Simulation summary

We ran HSE06 on tetragonal AgGaS2 and found that its valence-band Nv*K* at the HSE06 level is 1.3, its smallest principal hole effective mass (HSE06) is 0.63 m₀, its HSE06-calculated hole mass mh along the highest-mass direction is 1.16 m₀, its minimum vertical separation between the two highest valence bands near the VBM (HSE06) is 0.21 eV, its assured hole Fermi surface complexity factor (HSE06) is 1.3 and its assured DOS mass md* for holes from HSE06 is 1.06 m₀.
We ran HSE06 on Cu6SnMoS8 in F-43m and found that its valence-band Nv*K* at the HSE06 level is 2.6, its smallest principal hole effective mass (HSE06) is 1.17 m₀, its HSE06-calculated hole mass mh along the highest-mass direction is 1.17 m₀, its minimum vertical separation between the two highest valence bands near the VBM (HSE06) is 0.01 eV, its assured hole Fermi surface complexity factor (HSE06) is 2.6 and its assured DOS mass md* for holes from HSE06 is 2.21 m₀.
We ran HSE06 on ZnAlON in Pca21 and found that its valence-band Nv*K* at the HSE06 level is 2.5, its smallest principal hole effective mass (HSE06) is 0.51 m₀, its HSE06-calculated hole mass mh along the highest-mass direction is 7.06 m₀, its minimum vertical separation between the two highest valence bands near the VBM (HSE06) is 0.10 eV, its assured hole Fermi surface complexity factor (HSE06) is 2.5 and its assured DOS mass md* for holes from HSE06 is 2.20 m₀.
When chalcopyrite CuAlS2 in I-42d is calculated with HSE06, the valence-band Nv*K* at the HSE06 level is 0.9, the smallest principal hole effective mass (HSE06) is 0.97 m₀, the HSE06-calculated hole mass mh along the highest-mass direction is 1.50 m₀, the minimum vertical separation between the two highest valence bands near the VBM (HSE06) is 0.10 eV, the assured hole Fermi surface complexity factor (HSE06) is 0.9 and the assured DOS mass md* for holes from HSE06 is 1.19 m₀.